First-principles data

## Tl₃CdNa₄ (P4̄m2), -1% isotropic strain within the (100) plane
PBE results
theoretical band gap: 0.0 eV

## MgB₂F₈ (P3̄m1)
r²SCAN+D3(BJ) results
theoretical band gap: 9.0 eV